Calculated properties

When CuMnVO4 (space group No. 63) is calculated with r²SCAN+U, the formation energy per atom is -1.94 eV atom⁻¹.